First-principles data

hybrid DFT (HSE06) predicts that the (10-11) surface of Sc6ReO12 in R-3 (11.7 Å film) has an avg. NN distance r_NN of 1.948 Å, a vertical distance between the film's topmost and bottommost nuclei of 10.66 Å and a smallest interatomic separation of 1.791 Å. hybrid DFT (HSE06) predicts that orthorhombic Al4Pt3Pd3Ca2 in #65 has a formation enthalpy of -1.11 eV per atom. DFT-PBEsol predicts that Gd2Te3 in Pnma has an atomic volume of 29.6 A^3/atom. DFT (r2SCAN) predicts that a neutral Cd(Te) center (site 3 of 3) in trigonal ordered Cd0.5Hg0.5S0.5Te0.5 in #156 (36-atom host supercell, chemical potentials taken from the elemental phases) has a ΔE_f of 2.30 eV. r²SCAN-L gives a neutral Bi-on-P antisite in Bi3PS3 in P21/m (28-atom cell) a calculated largest E_g near the Fermi energy of 0.690 eV and a calculated HOMO-LUMO gap of 0.690 eV. DFT (LDA) predicts that rhombohedral ZrCrCN in #160 (remark: not the ground state; doubtful: it includes the strain energy of another functional's geometry) has a formation enthalpy of -0.91 eV per atom. DFT (r2SCAN) predicts that triclinic Sn3Zn3Ta2ZrMg3 in #2 has an atomic volume of 18.5 A^3/atom. r²SCAN+SOC predicts that a neutral v(W) center in orthorhombic WNb2Si6 in #21 (36-atom host supercell, chemical potentials taken from the elemental phases) (remark: doubtful: it includes the strain energy of another functional's geometry) has a ΔE_f of 3.07 eV. PET-OMat-S (machine-learned potential) predicts that monoclinic AlHg2BaGe in #5 has an atomic volume of 26.4 A^3/atom. rev-vdW-DF2 gives a monoclinic BiAgSrSe3(010) slab in #11 (8.4 Å thin film) (remark: doubtful: it includes the strain energy of another functional's geometry) an E_surf of 0.60 J/m². DD-RSH-CAM predicts that Te substituting for Se in HgZnSSe in P2221 (12.5% Te) has a calculated largest E_g near the Fermi energy of 1.333 eV and a calculated HOMO-LUMO gap of 1.333 eV. DFT (LDA) predicts that the (010) face of orthorhombic Cd2SnO4 (cadmium stannate) in #55 (9.9 Å thin film) has a calculated minimum vertical band gap of 0.669 eV.